Calculated properties

[a constant relaxation time in r²SCAN with spin-orbit coupling] TiSe₃ (titanium selenide) (space group Pmmn, no. 59), temperature: 600: undoped Seebeck coefficient at 600 K = -77 μV/K
[a constant relaxation time in r²SCAN with spin-orbit coupling] PdO₂ (palladium oxide) (space group Pnnm, no. 58), temperature: 600: undoped Seebeck coefficient at 600 K = -39 μV/K